{"formula": "α-Al2O3", "sg": "R-3c", "case": "Ca on Al's site next to Hf on Al's site, charge +2, spin 1, about C1 symmetry, nucleus: O with 3 Al at 1.86 to 1.93 Å and 1 Ca at 2.14 Å, 2.14 Å from the atom with the most spin", "xc": "HSE06", "isotropic ¹⁷O hyperfine coupling a [MHz]": -32.9, "axial ¹⁷O hyperfine coupling b (A∥ = a + 2b) [MHz]": -33.0, "quadrupole coupling eQVzz/h of ¹⁷O [MHz]": -6.05, "field-gradient asymmetry η": 0.28, "net spin on the atom (in its Voronoi cell) [electrons]": 0.393, "net s spin on the atom (in its PAW sphere) [electrons]": 0.011}
{"formula": "tetragonal SrTiO3", "sg": "I4/mcm", "case": "Pd on Ti's site, charge -1, spin 1/2, about C1 symmetry, nucleus: O with 1 Ti at 1.94 Å, 1 Pd at 1.99 Å and 4 Sr at 2.62 to 2.89 Å, 1.99 Å from the atom with the most spin", "xc": "DD-PBE0 on HSE06 geometries", "remark": "some of the distortion may be the host's own", "isotropic ¹⁷O hyperfine coupling a [MHz]": -15.6, "axial ¹⁷O hyperfine coupling b (A∥ = a + 2b) [MHz]": -2.64, "quadrupole coupling eQVzz/h of ¹⁷O [MHz]": -6.04, "net spin on the atom (in its Voronoi cell) [electrons]": 0.012}
{"formula": "HfZrO4", "sg": "Pc", "case": "La on Hf's site next to interstitial H, polar orthorhombic phase, Hf and Zr in alternate (001) planes, charge -1, spin 1/2, about C1 symmetry, nucleus: O with 1 Hf at 2.10 Å, 2 Zr at 2.12 to 2.20 Å and 1 La at 2.50 Å, 2.2 Å from the atom with the most spin", "xc": "HSE06", "remark": "this charge is never the stable one", "isotropic ¹⁷O hyperfine coupling a [MHz]": -7.06, "axial ¹⁷O hyperfine coupling b (A∥ = a + 2b) [MHz]": -5.45, "quadrupole coupling eQVzz/h of ¹⁷O [MHz]": 1.98, "field-gradient asymmetry η": 0.55, "net spin on the atom (in its Voronoi cell) [electrons]": 0.055, "net s spin on the atom (in its PAW sphere) [electrons]": 0.001}
{"formula": "monoclinic HfO2", "sg": "P21/c", "case": "C on O's site next to W on Hf's site, charge +1, spin 1/2, on the O site with 4 Hf at a mean 2.20 Å, about C1 symmetry, nucleus: O with 1 W at 1.96 Å and 2 Hf at 2.15 to 2.16 Å, 2.62 Å from the atom with the most spin", "xc": "r2SCAN on HSE06 geometries", "remark": "this charge is never the stable one; in a test radical the isotropic part was over 25% off the all-electron value", "isotropic ¹⁷O hyperfine coupling a [MHz]": -11.2, "axial ¹⁷O hyperfine coupling b (A∥ = a + 2b) [MHz]": -5.33}
{"formula": "bixbyite yttrium sesquioxide", "case": "F–Zr complex (F(O)–Zr(Y)), charge +1, spin 1/2, on the Y site with 6 O at a mean 2.28 Å, about C1 symmetry, nucleus: O with 4 Y at 2.24 to 2.32 Å, 3.9 Å from the atom with the most spin", "xc": "HSE06", "isotropic ¹⁷O hyperfine coupling a [MHz]": -8.44, "axial ¹⁷O hyperfine coupling b (A∥ = a + 2b) [MHz]": -1.89, "quadrupole coupling eQVzz/h of ¹⁷O [MHz]": -0.65, "field-gradient asymmetry η": 0.59, "net spin on the atom (in its Voronoi cell) [electrons]": 0.032, "net s spin on the atom (in its PAW sphere) [electrons]": 0.001}
{"formula": "β-gallium sesquioxide", "sg": "C2/m", "case": "Ge–N complex (Ge(Ga)–N(O)), charge +1, spin 1/2, on the Ga site with 4 O at a mean 1.84 Å and the O site with 3 Ga at a mean 1.87 Å, about C1 symmetry, nucleus: O with 3 Ga at 1.85 to 1.95 Å, 2.66 Å from the atom with the most spin", "xc": "DD-PBE0 on HSE06 geometries", "isotropic ¹⁷O hyperfine coupling a [MHz]": -22.2, "axial ¹⁷O hyperfine coupling b (A∥ = a + 2b) [MHz]": -10.9, "quadrupole coupling eQVzz/h of ¹⁷O [MHz]": 5.28, "net spin on the atom (in its Voronoi cell) [electrons]": 0.061}
{"formula": "rock-salt magnesium monoxide", "case": "B–Sc complex (B(Mg)–Sc(Mg)), charge +1, spin 1/2, about Cs symmetry, nucleus: O with 5 Mg at 1.97 to 2.05 Å, 2.77 Å from the atom with the most spin", "xc": "PBEsol on HSE06 geometries", "isotropic ¹⁷O hyperfine coupling a [MHz]": -44.8, "axial ¹⁷O hyperfine coupling b (A∥ = a + 2b) [MHz]": -4.20, "quadrupole coupling eQVzz/h of ¹⁷O [MHz]": 1.29, "net spin on the atom (in its Voronoi cell) [electrons]": 0.040}
{"formula": "HfSiO4", "sg": "I41/amd", "case": "Al on Si's site next to P on Si's site, charge +1, spin 1/2, about Cs symmetry, nucleus: O with 1 Si at 1.63 Å and 2 Hf at 2.11 to 2.31 Å, 2.77 Å from the atom with the most spin, mean of 2 alike", "xc": "DD-PBE0 on HSE06 geometries", "isotropic ¹⁷O hyperfine coupling a [MHz]": -5.44, "axial ¹⁷O hyperfine coupling b (A∥ = a + 2b) [MHz]": -5.52, "quadrupole coupling eQVzz/h of ¹⁷O [MHz]": 2.95, "net spin on the atom (in its Voronoi cell) [electrons]": 0.029}
{"formula": "ZrSiO4", "sg": "I41/amd", "case": "P on Si's site, charge -2, spin 1/2, about C1 symmetry, nucleus: O with 1 P at 1.83 Å and 2 Zr at 2.04 to 2.09 Å, 1.83 Å from the atom with the most spin", "xc": "HSE06", "remark": "this charge is never the stable one", "isotropic ¹⁷O hyperfine coupling a [MHz]": -123, "axial ¹⁷O hyperfine coupling b (A∥ = a + 2b) [MHz]": -17.3, "net spin on the atom (in its Voronoi cell) [electrons]": 0.121, "net s spin on the atom (in its PAW sphere) [electrons]": 0.014, "net p spin on the atom (in its PAW sphere) [electrons]": 0.081}
{"formula": "α-quartz germanium(IV) oxide", "sg": "P3_121", "case": "Al replacing Ge (Al(Ge)), charge +1, spin 1, about C2 symmetry, nucleus: O with 2 Ge at 1.72 to 1.76 Å, 2.74 Å from the atom with the most spin, mean of 2 alike", "xc": "PBEsol on HSE06 geometries", "isotropic ¹⁷O hyperfine coupling a [MHz]": -1.09, "axial ¹⁷O hyperfine coupling b (A∥ = a + 2b) [MHz]": -6.23, "quadrupole coupling eQVzz/h of ¹⁷O [MHz]": -6.76, "net spin on the atom (in its Voronoi cell) [electrons]": 0.077}
{"formula": "bixbyite diindium trioxide", "case": "Zn–F complex (Zn(In)–F(i)), charge -1, spin 1/2, on the In site with 6 O at a mean 2.18 Å, about C1 symmetry, nucleus: O with 1 Zn at 2.01 Å and 2 In at 2.20 to 2.27 Å, with the most spin", "xc": "PBEsol on HSE06 geometries", "isotropic ¹⁷O hyperfine coupling a [MHz]": -33.0, "axial ¹⁷O hyperfine coupling b (A∥ = a + 2b) [MHz]": -102, "quadrupole coupling eQVzz/h of ¹⁷O [MHz]": -9.71, "net spin on the atom (in its Voronoi cell) [electrons]": 0.683}
{"formula": "baddeleyite (zirconium(IV) oxide)", "case": "Y–Y complex (Y(Zr)–Y(Zr)), charge -1, spin 1/2, about C1 symmetry, nucleus: O with 2 Zr at 2.00 to 2.10 Å and 1 Y at 2.18 Å, 2.86 Å from the atom with the most spin", "xc": "PBEsol on HSE06 geometries", "remark": "this charge is never the stable one", "isotropic ¹⁷O hyperfine coupling a [MHz]": -3.25, "axial ¹⁷O hyperfine coupling b (A∥ = a + 2b) [MHz]": -6.57, "quadrupole coupling eQVzz/h of ¹⁷O [MHz]": 1.40, "net spin on the atom (in its Voronoi cell) [electrons]": 0.042}
{"formula": "zincite (zinc monoxide)", "case": "N–Li complex (N(O)–Li(i)), charge +1, spin 1/2, about Cs symmetry, nucleus: O with 1 Li at 1.92 Å and 4 Zn at 2.02 to 2.08 Å, 3.03 Å from the atom with the most spin, mean of 2 alike", "xc": "DD-PBE0 on HSE06 geometries", "isotropic ¹⁷O hyperfine coupling a [MHz]": -6.24, "axial ¹⁷O hyperfine coupling b (A∥ = a + 2b) [MHz]": -3.78, "quadrupole coupling eQVzz/h of ¹⁷O [MHz]": 0.35, "net spin on the atom (in its Voronoi cell) [electrons]": 0.020}
{"formula": "A-lanthanum sesquioxide", "case": "Hf–vacancy complex (Hf(La)–v(O)), charge 0, spin 1/2, on the O site with 4 La at a mean 2.39 Å, about Cs symmetry, nucleus: O with 1 Hf at 2.04 Å and 3 La at 2.38 to 2.47 Å, 2.45 Å from the atom with the most spin, mean of 2 alike", "xc": "HSE06", "remark": "this charge is never the stable one", "isotropic ¹⁷O hyperfine coupling a [MHz]": -1.46, "axial ¹⁷O hyperfine coupling b (A∥ = a + 2b) [MHz]": -3.73, "net spin on the atom (in its Voronoi cell) [electrons]": 0.048, "net p spin on the atom (in its PAW sphere) [electrons]": 0.014}
{"formula": "α-quartz silicon(IV) oxide", "case": "Ir in an interstitial position (Ir(i)), charge 0, spin 1/2, about C1 symmetry, nucleus: O with 2 Si at 1.61 to 1.63 Å, 2.91 Å from the atom with the most spin", "xc": "DD-PBE0 on HSE06 geometries", "isotropic ¹⁷O hyperfine coupling a [MHz]": -8.10, "axial ¹⁷O hyperfine coupling b (A∥ = a + 2b) [MHz]": -2.33, "quadrupole coupling eQVzz/h of ¹⁷O [MHz]": -5.57, "net spin on the atom (in its Voronoi cell) [electrons]": 0.018}
{"formula": "zinc-blende indium monophosphide", "case": "O–S complex (O(P)–S(P)), charge +1, spin 1/2, about Cs symmetry, nucleus: O with 4 In at 2.30 to 2.31 Å, part of the defect, 2.31 Å from the atom with the most spin", "xc": "HSE06", "remark": "this charge is never the stable one", "isotropic ¹⁷O hyperfine coupling a [MHz]": -337, "axial ¹⁷O hyperfine coupling b (A∥ = a + 2b) [MHz]": -1.34, "quadrupole coupling eQVzz/h of ¹⁷O [MHz]": -0.18, "field-gradient asymmetry η": 0.47, "net spin on the atom (in its Voronoi cell) [electrons]": 0.101, "net s spin on the atom (in its PAW sphere) [electrons]": 0.035}